DFT results

compound, symmetry, functional, ρ [g/cm^3]
NiSi2O5, P1, r2SCAN+U, 2.88